First-principles data

[PBEsol on r2SCAN+rVV10 geometries] a free-standing (101) film of 8 cation layers cut from polar orthorhombic (Pca21) ZrO2, polar axis c, at +1.5% biaxial strain, with 1 × (OH⁻ added on the positive face and H⁺ added on the negative face) per 38 Å² cell (remark: not checked against measurements; the bare film is only metastable): H2O uptake energy of the bare film, normalised to the number of charge pairs placed on its faces (negative if favourable) = -2.686 eV